Computed values

We ran GW (G₀W₀@PBE) on SnSiC₂ [P6₃mc, No. 186] (keeping the PbSiC₂ lattice) and found that its calculated band gap is 2.09 eV.

When In₃GaSe₃S [P3m1, No. 156] (at 1 GPa) is calculated with HSEsol, the calculated band gap is 1.23 eV.

When Ta₃NbV₂N₆ [P321, No. 150] ((0001) in-plane biaxial strain of +0.8%) is calculated with DFT-PBE, the volume per atom is 10.9 A^3/atom.

When GeSe2 [P42/nmc] is calculated with PBE+D3(BJ) (remark: doubtful), the lattice constant c is 10.98 angstrom.

When HfNbTi2O8 [Pm] is calculated with MACE-MPA-0 (machine-learned potential) (remark: without LO-TO splitting), the maximum zone-center phonon frequency (no LO-TO splitting) is 691 cm⁻¹.

We ran PBE+U on SrLaMn3O7 [P21] and found that its magnetic moment is 0.33 μ_B/atom.

We ran DFT-PBEsol on 4H-silicon carbide (+0.8% strain applied along the [11̄00] axis) and found that its min. optical phonon freq. at Γ (imag. as negative) is 187.7 cm⁻¹ and its mean electronic dielectric constant ε_∞ is 7.209. Experimentally, unstrained SiC (4H, P63mc) has an electronic permittivity of 6.56 (in the basal plane).

When Ga5AlN6 [P31m] is calculated with DFT (LDA), the hole eff. mass (directional harmonic avg.) is 0.530 m_0.

When W₂S₃Se [P6̄m2, No. 187] (P6̄m2 chemical order, 15% hetero-pairs) is calculated with PBE+D3(BJ), the formation energy per atom is -0.84 eV per atom.

When Sn₃Ge₄Te₇ [C2/m, No. 12] is calculated with DFT-PBE, the formation energy per atom is -0.16 eV per atom.

We ran PET-OMat-S (machine-learned potential) on Ti₂TaAlC₂ [P6₃/mmc, No. 194] ((0001) in-plane biaxial strain of -1.2%) and found that its volume per atom is 12.9 A^3/atom.

When tantalum pentoxide [Cmmm, No. 65] (+2% biaxial strain parallel to (100), zero out-of-plane strain) is calculated with DFT-PBE (remark: doubtful), the electron effective mass is 0.43 m_0.

When W3MoS2Te6 [Pm] is calculated with DFT (LDA), the calculated band gap is 0.00 eV.

When EuSnN₂ [P3m1, No. 156] is calculated with DFT-PBE, the magnetic moment is 1.65 μ_B/atom.

When V₂GeSi₃ [C2, No. 5] is calculated with PET-OMat-S (machine-learned potential), the min. optical phonon freq. at Γ (imag. as negative) is 160.1 cm⁻¹.

We ran MACE-MPA-0 (machine-learned potential) on InGaSb2 [Cm] (Cm order with 54% unlike pairs) and found that its volume per atom is 32.9 A^3/atom.

We ran DFT-PBE on BiRuO3 [R3c] and found that its min. optical phonon freq. at Γ (imag. as negative) is 73.66 cm⁻¹.

When InAlS3 [P63/mmc] (+0.5% uniaxial strain along [11-20]) is calculated with SevenNet-l3i5 (machine-learned potential), the E(ε) − E(0) is 0.087 meV/atom and the uniaxial tensile stress (negative in compression) is 0.263 GPa.

When MnTiO3 [R3c] (+3% biaxial strain in the (0001) plane, other dimensions held) is calculated with DFT-PBE (remark: doubtful), the electron effective mass is 2.70 m_0.

We ran DFT-PBEsol on GeSiO4 [I-4] and found that its Voigt–Reuss–Hill shear modulus is 23.10 GPa, its polycrystalline Young's modulus (Hill) is 53.48 GPa, its elastic stiffness coefficient c11 is 68.20 GPa, its elastic stiffness coefficient c12 is -17.59 GPa and its elastic stiffness coefficient c13 is 20.35 GPa.

We ran DFT-PBEsol on CoNiCu [C2, No. 5] (-4.5% biaxial strain parallel to (010), zero out-of-plane strain) and found that its density of states N(E) averaged over approximately E_F ± 0.2 eV is 1.104 states/eV per atom, its spin polarisation near the Fermi level is -71.49 %, its maximum local spin moment is 1.508 μB and its avg. in-plane stress (+ = tension) is -28.52 GPa.

We ran vdW-DF2 on MgHgSe₂ [P3m1, No. 156] and found that its B_0 is 38 GPa.

When sulvanite-type copper tantalum selenide [P4̄3m, No. 215] (+0.8% strain applied along the [111] axis) is calculated with r²SCAN+D3(BJ), the volume per atom is 22.1 A^3/atom.

We ran DFT (r2SCAN) on InAlPSb [P3m1] (-0.8% biaxial strain in the (10-10) plane) and found that its density of states N(E) averaged over approximately E_F ± 0.2 eV is 0.021 states/eV per atom, its E(ε) − E(0) is 1.316 meV/atom and its avg. in-plane stress (+ = tension) is -0.982 GPa.